At the PBE+D2 level, MgGeN2 (space group R-3m) shows a reciprocal of the direction-averaged inverse hole effective mass of 0.702 mₑ.
According to PBEsol+D3(BJ), ordered Mg0.5Zn0.5O (space group No. 160) ((0001) plane strained biaxially by -1.2%) (remark: doubtful) has a reciprocal of the direction-averaged inverse hole effective mass of 0.738 mₑ.